Computed values

| Compound | Space group | System | Method | Remark | Formation energy [eV] |
|---|---|---|---|---|---|
| Pb5Sn3Te8 | Cmmm | neutral Sn vacancy (site 2 of 2), 32-atom cell, from the pure elements | r2SCAN | - | 1.30 |
| HgZn2S2Se | R3m | neutral S interstitial, 24-atom cell, from the pure elements | revTPSS | doubtful: it includes the strain energy of another functional's geometry | 2.73 |
| tetragonal CsLiMgS2 | I-4m2 | neutral Cs self-interstitial (Cs_i), 25-atom cell, from the pure elements | r2SCAN | - | 3.66 |
| monoclinic Sc2HfNiCu2Al3 | Cm | neutral vacant Sc site (Va_Sc), 27-atom cell, from the pure elements | HSE06 | doubtful: it includes the strain energy of another functional's geometry | 3.34 |
| monoclinic Ba2Ir2BGe2 | C2/m | neutral antisite B on the Ir sublattice (B_Ir), 28-atom cell, from the pure elements | r2SCAN+SOC | doubtful: it includes the strain energy of another functional's geometry | 2.27 |
| triclinic K2Cd3SnP4 | P1 | neutral Cu interstitial defect (Cu_i), 30-atom cell, from the pure elements | r2SCAN | - | 1.00 |
| rhombohedral Ru3Te8 | R-3 | neutral antisite Ru on the Te sublattice (Ru_Te) (3-fold site), 33-atom cell, Ru-rich | r2SCAN+SOC | doubtful: it includes the strain energy of another functional's geometry | 2.82 |
| PtGaSi | P4/nmm | neutral Ga-on-Si antisite, 24-atom cell, from the pure elements | PBEsol | - | 0.02 |
| Y3O | P6322 | neutral N interstitial, 24-atom cell, Y-rich | PBEsol | - | -3.32 |
| orthorhombic TiMoPd6 | Pmm2 | neutral vacant Ti site (Va_Ti), 32-atom cell, from the pure elements | r2SCAN | - | 3.49 |
| Fr2SiCl6 | Fm-3m | neutral Cl vacancy, 36-atom cell, from the pure elements | r2SCAN | - | 2.93 |
| cubic MgLa7 | Fm-3m | neutral antisite Mg on the La sublattice (Mg_La) (next to 12 La), 32-atom cell, Mg-rich | r2SCAN+SOC | - | -0.08 |
| AgCu4Zn8 | C2/m | neutral Ag-on-Cu antisite, 26-atom cell, from the pure elements | PET-OMat-S (machine-learned potential) | - | 0.50 |
| Ti6CuAl | P-6m2 | neutral Ti vacancy (site 2 of 2), 24-atom cell, from the pure elements | r2SCAN-L | doubtful: it includes the strain energy of another functional's geometry | 1.78 |
| monoclinic YScGe2O7 | C2 | neutral vacant O site (Va_O) (site 3 of 4), 33-atom cell, from the pure elements | LDA | doubtful: it includes the strain energy of another functional's geometry | 4.07 |
| tetragonal MgYPt6 | P4/mmm | neutral antisite Pt on the Y sublattice (Pt_Y), 32-atom cell, from the pure elements | PET-OMat-S (machine-learned potential) | - | 4.10 |
| tetragonal La2Pd5Zn2 | P4/mmm | neutral Zn self-interstitial (Zn_i), 36-atom cell, from the pure elements | HSE06 | doubtful: it includes the strain energy of another functional's geometry | 0.94 |
| orthorhombic Ti2TaAl9 | Fmmm | neutral vacant Al site (Va_Al) (site 2 of 4), 36-atom cell, from the pure elements | r2SCAN | - | 2.87 |
| hexagonal Zr6CoSn2 | P-62m | neutral vacant Zr site (Va_Zr) (13-fold site), 27-atom cell, from the pure elements | r2SCAN | - | 2.58 |
| monoclinic Si4C3Ge | Pm | neutral vacant Si site (Va_Si) (site 4 of 8), 32-atom cell, from the pure elements | PET-OMat-S (machine-learned potential) | - | 0.83 |
| orthorhombic Ag2SbBS4 | Pmn21 | neutral antisite B on the S sublattice (B_S) (site 1 of 3), 32-atom cell, from the pure elements | GAM | doubtful: it includes the strain energy of another functional's geometry | 3.45 |
| KMo6S8 | R-3 | neutral O interstitial, 30-atom cell, from the pure elements | HSE06 | doubtful: it includes the strain energy of another functional's geometry | -0.78 |
| trigonal Ti3Fe8Pt | P3m1 | neutral antisite Ti on the Fe sublattice (Ti_Fe) (site 2 of 4), 36-atom cell, from the pure elements | r2SCAN | doubtful | -0.15 |
| monoclinic Sc2InHf2N5 | C2/m | neutral vacant N site (Va_N) (next to 3 Hf and 3 Sc), 30-atom cell, from the pure elements | PBEsol | - | 4.26 |